r2SCAN predicts that the (11-26) surface of Zr3N2 (R-3c) has a work function Φ of 2.93 eV.
HSE06 predicts that Y2MoO3(SeO3)3 (P-1) has a calculated bandgap energy of 4.18 eV.
the study of adsorption in HSE06 (starting from r2SCAN's structures) gives the (11-21) surface of HfRhSn (P-62m) a ΔE_H* (HSE06) of -0.887 eV.
PBEsol gives a (11-26)-oriented rhombohedral Ti3N2 surface (R-3c, rhombohedral) a work function Φ of 3.29 eV.